[r2SCAN + SOC] cubic barium tin oxide (Pm-3m), conduction-band electrons: (PF/τ)_max (300 K) = 1.8 ×10¹⁰ W/(m K² s), (PF/τ)_max (600 K) = 5.0 ×10¹⁰ W/(m K² s), (PF/τ)_max (900 K) = 9.1 ×10¹⁰ W/(m K² s)
[r2SCAN + SOC] MgGaAlTeSe3 (P1), holes: (PF/τ)_max (300 K) = 17 ×10¹⁰ W/(m K² s), (PF/τ)_max (600 K) = 32 ×10¹⁰ W/(m K² s), (PF/τ)_max (900 K) = 36 ×10¹⁰ W/(m K² s)
[HSE06 + SOC] luzonite-type In0.25Ga0.75P, conduction-band electrons: (PF/τ)_max (300 K) = 22 ×10¹⁰ W/(m K² s), (PF/τ)_max (600 K) = 68 ×10¹⁰ W/(m K² s), (PF/τ)_max (900 K) = 130 ×10¹⁰ W/(m K² s)
[r2SCAN + SOC] ordered AlSb0.75As0.25 (P-43m), p-type conduction (remark: The undoped crystal's own electrons and holes change the coefficient by 10 μV/K or more up to 10¹⁸ per cm³ at 900 K, and the second set's often at heavier doping and lower temperature too. Those values hang on the gap, and on giving electrons and holes the same relaxation time. r2SCAN usually makes a gap too narrow. HSE06 gives these bands a gap of 1.23 eV): highest power factor normalised by the relaxation time at 600 K with a Seebeck coefficient of magnitude no less than 100 microvolts per K = 20 ×10¹⁰ W/(m K² s), highest power factor normalised by the relaxation time at 900 K with a Seebeck coefficient of magnitude no less than 100 microvolts per K = 43 ×10¹⁰ W/(m K² s)
[r2SCAN + SOC] O6PdSr2Ti (I4/m), conduction-band electrons (remark: The undoped crystal's own electrons and holes change the coefficient by 10 μV/K or more up to 10¹⁸ per cm³ at 900 K, and the second set's often at heavier doping and lower temperature too. Those values hang on the gap, and on giving electrons and holes the same relaxation time. r2SCAN usually makes a gap too narrow. HSE06 gives these bands a gap of 2.27 eV): highest power factor normalised by the relaxation time at 300 K with a Seebeck coefficient of magnitude no less than 100 microvolts per K = 25 ×10¹⁰ W/(m K² s)
[HSE06 + SOC] BaBiO6SbSr (R3), conduction-band electrons: (PF/τ)_max (300 K) = 10 ×10¹⁰ W/(m K² s), (PF/τ)_max (600 K) = 31 ×10¹⁰ W/(m K² s), (PF/τ)_max (900 K) = 52 ×10¹⁰ W/(m K² s)
[HSE06 + SOC] KMgP (P4/nmm), conduction-band electrons: highest power factor normalised by the relaxation time at 300 K with a Seebeck coefficient of magnitude no less than 100 microvolts per K = 1.9 ×10¹⁰ W/(m K² s), highest power factor normalised by the relaxation time at 600 K with a Seebeck coefficient of magnitude no less than 100 microvolts per K = 5.5 ×10¹⁰ W/(m K² s)
[HSE06 + SOC] calcium squarate (I41/amd), conduction-band electrons: (PF/τ)_max (300 K) = 13 ×10¹⁰ W/(m K² s), (PF/τ)_max (600 K) = 25 ×10¹⁰ W/(m K² s), (PF/τ)_max (900 K) = 29 ×10¹⁰ W/(m K² s)